Calculated properties

monoclinic HfO2 (space group P21/c), Sn on Hf's site next to W on Hf's site, in its lowest form at each charge by r²SCAN (remark: not checked against measurements) → relaxation volume (charge +2, Fermi level at the valence band top) -3.7 Å³, relaxation volume (charge +2, Fermi level at the conduction band bottom) -1.9 Å³, slope of the formation energy with tensile biaxial strain in the (001) plane (charge +2, Fermi level at the valence band top) 185 meV/%, slope of the formation energy with tensile strain under uniaxial stress along [100] (charge +2, Fermi level at the valence band top) 101 meV/%